Within PBE, molybdenum aluminum nitride (MoAlN2) (space group P4/mmm, no. 123) (on the lattice of MoVN2) (remark: doubtful) is found to have a mean density of states in a window of roughly ±0.2 eV centred on EF of 0.516 states/eV per atom. YRh2 (space group Fd-3m) (-0.75% biaxial strain in the (001) plane) was studied in rev-vdW-DF2 (remark: doubtful: the k-mesh, or the interpolation on it, may be too coarse), where its mean density of states in a window of roughly ±0.2 eV centred on EF equals 0.543 states/eV per atom. Within PBEsol, PdNi (space group R-3m) (+1% biaxial strain in the (0001) plane) is found to have a mean density of states in a window of roughly ±0.2 eV centred on EF of 1.565 states/eV per atom, a mean Fermi velocity ⟨vF⟩ of 2.938 10⁵ m/s, a spin polarisation in the vicinity of the Fermi level of -77.17 %, a maximum local spin moment of 0.857 μ_B, an E_strain of 2.733 meV per atom and an average in-plane stress (σxx + σyy)/2 (tensile > 0) of 3.645 GPa. Within PBE, the Li-Sc-Ga compound LiSc2Ga2 (space group P4/mbm, no. 127) is found to have a mean density of states in a window of roughly ±0.2 eV centred on EF of 0.750 states/eV per atom. Within SCAN, chromium aluminum boride (CrAlB3) (space group Cm, no. 8) (-2% biaxial strain in the (001) plane) (remark: doubtful) is found to have a mean density of states in a window of roughly ±0.2 eV centred on EF of 0.146 states/eV per atom. Within PBE, ordered Ta0.25Nb0.75N (space group P-6m2, no. 187) (+0.8% uniaxial strain along [11-20]) is found to have a mean density of states in a window of roughly ±0.2 eV centred on EF of 0.199 states/eV per atom, an E_strain of 1.019 meV per atom and a uniaxial stress (+ tensile, − compressive) of 3.894 GPa. the Sn-Al compound SnAl2 (space group Immm, no. 71) (-0.8% biaxial strain in the (010) plane) was studied in PBE+SOC, where its mean density of states in a window of roughly ±0.2 eV centred on EF equals 0.446 states/eV per atom and its mean Fermi velocity ⟨vF⟩ equals 14.00 10⁵ m/s. Within PBEsol, the Rh-Pt compound RhPt2 (space group P-3m1, no. 164) (+2.25% biaxial strain in the (0001) plane) is found to have a mean density of states in a window of roughly ±0.2 eV centred on EF of 1.891 states/eV per atom and a mean Fermi velocity ⟨vF⟩ of 3.514 10⁵ m/s. Within PBEsol, the Au-Cu-Sn compound AuCuSn2 (space group P-3m1, no. 164) (+1.5% biaxial strain in the (10-10) plane) is found to have a mean density of states in a window of roughly ±0.2 eV centred on EF of 0.328 states/eV per atom, a mean Fermi velocity ⟨vF⟩ of 11.17 10⁵ m/s, an E_strain of 2.939 meV per atom and an average in-plane stress (σxx + σyy)/2 (tensile > 0) of 1.685 GPa. Within PBE+D3(BJ), chromium vanadium sulfide (CrVS4) (space group P2/m, no. 10) (+2% biaxial strain in the (001) plane, other dimensions held) is found to have a mean density of states in a window of roughly ±0.2 eV centred on EF of 0.616 states/eV per atom, a spin polarisation in the vicinity of the Fermi level of -6.53 %, a maximum local spin moment of 2.102 μ_B, an E_strain of 6.377 meV per atom and an average in-plane stress (σxx + σyy)/2 (tensile > 0) of 3.086 GPa. Within LDA, PbSiGe2 (space group P-4m2) is found to have a mean density of states in a window of roughly ±0.2 eV centred on EF of 0.085 states/eV per atom. Within LDA, hafnium zirconium vanadium nitride (HfZrVN3) (space group P3m1, no. 156) (remark: doubtful) is found to have a mean density of states in a window of roughly ±0.2 eV centred on EF of 0.500 states/eV per atom.